Calculated properties

compound & symmetry & system & functional & remark & result \\
\hline
rock-salt MgO & - & Mg-site Sc complexed with O-site F & HSE06 & - & charge-state transition level (2+/1+) referenced to the VBM 5.53 eV; charge-state transition level (2+/1+) under the CBM 1.01 eV; charge-state transition level (1+/0) referenced to the VBM 6.38 eV; charge-state transition level (1+/0) under the CBM 0.16 eV \\
tetragonal Mg2B24C & #118 & C-site Al & r2SCAN with HSE06 band edges & further charges may be stable & charge-state transition level (3+/1+) referenced to the VBM 0.21 eV; charge-state transition level (3+/1+) under the CBM 3.18 eV; charge-state transition level (1+/0) referenced to the VBM 1.05 eV; charge-state transition level (1+/0) under the CBM 2.34 eV; charge-state transition level (0/1−) referenced to the VBM 1.74 eV; charge-state transition level (0/1−) under the CBM 1.66 eV \\
shcherbinaite (V2O5) & - & O-site C, site 2a at 0.25 0.25 0.01 & r2SCAN+rVV10 with HSE06 band edges & further charges may be stable & charge-state transition level (4+/3+) referenced to the VBM 1.65 eV; charge-state transition level (4+/3+) under the CBM 1.61 eV \\
tetragonal YAgTe2 & #113 & interstitial Y & r2SCAN+rVV10 with HSE06 band edges & further charges may be stable & charge-state transition level (3+/2+) referenced to the VBM 0.87 eV; charge-state transition level (3+/2+) under the CBM 0.58 eV; charge-state transition level (2+/1+) referenced to the VBM 1.20 eV; charge-state transition level (2+/1+) under the CBM 0.25 eV \\